| crystal | space group | lab value | theory | remark | result |
|---|---|---|---|---|---|
| potassium orthomolybdate | C2/m, No. 12 | - | DFT-r2SCAN | - | magnetization M 0.00 μB/atom |
| AgNO3·H2O | P1 | - | r2SCAN+D4 | - | electron band mass 1.08 m_e |
| Sc3B2 | P-6m2, No. 187 | - | DFT-r2SCAN | - | calculated Eg 0.00 eV |
| CaThAs2O8 | I-4m2, No. 119 | - | DFT-r2SCAN | - | calculated Eg 4.83 eV |
| CaBaS2 | R-3m, No. 166 | - | DFT-r2SCAN | - | ρ 3.60 g cm⁻³; energy relative to the most stable decomposition products 52 meV per atom; cohesive energy Ec 4.90 eV atom⁻¹ |
| SrAc2O4 | I-42d | - | DFT-r2SCAN | - | E_f -3.35 eV atom⁻¹ |
| wurtzite GaAs | P63mc | - | at 0 K, r2SCAN+rVV10 | - | largest clamped electro-optic coefficient 2.59 pm/V; highest clamped EO figure of merit n³r 97.2 pm/V; best-direction ratio of clamped n³r to the dielectric constant along the field 7.36 pm/V |
| CaCsSb | P4/nmm, No. 129 | - | r2SCAN+rVV10 | - | Vzz(Ca) 1.73 10²¹ V/m²; EFG asymmetry parameter η at Ca 0.00; highest nuclear quadrupole resonance frequency of calcium-43 0.37 MHz; ⁴³Ca quadrupolar coupling constant 1.71 MHz |
| LiBeP | P4/nmm | - | DFT-HSE06 | without LO-TO splitting | top zone-centre optical mode 643 cm⁻¹ |
| TaTiCAs | P-3m1, No. 164 | - | DFT-r2SCAN | - | cell volume per atom 13.7 Å3/atom |
| MnLiIO6 | R3, No. 146 | - | r2SCAN+U | - | cell volume per atom 10.1 Å3/atom |
| BiSeCl | Pnma | - | r2SCAN+rVV10 | - | calculated smallest valence-to-conduction band separation at the same k-point 1.84 eV |
| VBiS2 | P63/mmc, No. 194 | - | DFT-r2SCAN | - | cell volume per atom 20.9 Å3/atom |
| BaSbO2Cl | Cmcm, No. 63 | - | DFT-r2SCAN | - | calculated Eg 3.34 eV |
| Hg2SCN | C2/m, No. 12 | - | r2SCAN+D4 | - | cell volume per atom 21.7 Å3/atom |
| Rh2IrZnAl2 | P-3m1 | - | DFT-r2SCAN | - | E_f -0.93 eV atom⁻¹ |
| Bi2AcLi3 | P-3m1, No. 164 | - | DFT-HSE06 | - | calculated smallest valence-to-conduction band separation at the same k-point 1.17 eV |
| AuPdLi2 | I4/mmm, No. 139 | - | DFT-r2SCAN | - | E_f -0.51 eV atom⁻¹ |
| AlB2-type VB2 | P6/mmm | - | DFT-r2SCAN | - | magnetization M 0.00 μB/atom |
| strontium titanium trioxide | R3m, No. 160 | SrTiO3 (Pm-3m): refractive index = 2.4028 (at 600 nm); SrTiO3 (phase not stated): size of the birefringence = 0.001 (single crystal, 99% 18O-substituted, ferroelectric, approximate low-temperature maximum, zero field, rotating analyzer) | r2SCAN, of the electrons alone, at long wavelengths | - | refractive index (RI) 2.344; birefringence 0.024 |
| SrMgH4 | Cmc21 | - | DFT-r2SCAN | - | maximum thickness-mode coupling k_t² for longitudinal bulk acoustic waves 8.8 %; maximum longitudinal piezoelectric strain coefficient 19.3 pC/N; maximum longitudinal piezoelectric stress coefficient 0.74 C m⁻²; largest thin-film transverse piezoelectric coefficient e31,f 0.72 C m⁻²; highest longitudinal piezoelectric g constant 176.8 mV m/N; largest ratio of the squared effective piezoelectric coefficient e31,f to the absolute permittivity 5.1 GPa |
| La4O5Te | P-3m1, No. 164 | - | DFT-HSE06 | - | optical dielectric constant 5.03; lowest Γ-point optical vibrational wavenumber 59 cm⁻¹; highest zone-centre vibrational frequency including the LO shift 528 cm⁻¹ |
| SnAlK | P4/nmm, No. 129 | - | DFT-r2SCAN | - | E_f -0.23 eV atom⁻¹ |
| delafossite CuSmO2 | - | - | r2SCAN+rVV10 | - | E_f -2.52 eV atom⁻¹ |
| Ca4Sr5C9S3 | P21, No. 4 | - | BEEF-vdW | - | magnetization M 0.00 μB/atom |
| cesium tetraperoxotantalate(V) | I-42m, No. 121 | - | HSE06, on the structure from r2SCAN, of the electrons alone, at long wavelengths | - | Δn (HSE06) 0.018; refractive index from the HSE06 hybrid functional 1.631 |
| aluminum trihydride | Pm-3m, No. 221 | - | r2SCAN, of the electrons alone, at long wavelengths | - | refractive index (RI) 1.890; birefringence 0.000 |
| ZrUK2O6 | Fm-3m, No. 225 | - | DFT-r2SCAN | - | E_f -3.12 eV atom⁻¹ |
| LiTi3O4 | Pm-3m | - | DFT-r2SCAN | - | magnetization M 0.07 μB/atom |
| Li3IBr2 | Cmc21, No. 36 | - | DFT-r2SCAN | - | cell volume per atom 27.5 Å3/atom |
| Pb3S2I2 | R-3m, No. 166 | - | DFT-HSE06 | - | calculated smallest valence-to-conduction band separation at the same k-point 1.55 eV; calculated SOC-corrected band gap 0.94 eV |
| PbInBr3 | R-3 | - | DFT-r2SCAN | - | largest principal effective mass of holes 1.393 m_e; energy separation to the next band at the valence band maximum 0.38 eV; mean effective mass m* of the heavier charge carrier 0.99 m_e; mean effective mass ratio max(me*, mh*)/min(me*, mh*) 1.05 |